Simulation summary

When a (0 0 1)-oriented surface of distrontium silicate in Fddd, #70 (6.4 Å film) is calculated with DFT-HSE06, the mean nearest-neighbour distance is 1.861 Å, the z_max − z_min of the slab's atomic positions is 4.763 Å and the shortest interatomic distance is 1.630 Å.
When a (001) film of MgY2Se3 (about 9 Å thick (on the ordered crystal's own axes), with Lu for the outermost Y) is calculated with DFT-PBEsol, the mean nearest-neighbour distance is 2.733 Å, the thickness between the outermost atoms is 5.903 Å and the substituent–host nearest-neighbor distance in the film is 2.662 Å.
When a (0 0 1)-oriented surface of CsAuTe in Pmma, #51 (21.8 Å film) is calculated with DFT-HSE06, the mean nearest-neighbour distance is 3.006 Å, the z_max − z_min of the slab's atomic positions is 18.89 Å and the shortest interatomic distance is 2.610 Å.
We ran DFT-HSE06 on the (100) surface of SrTcO3 in C2/m (12.2 Å film) and found that its mean nearest-neighbour distance is 1.984 Å, its z_max − z_min of the slab's atomic positions is 9.846 Å and its shortest interatomic distance is 1.796 Å.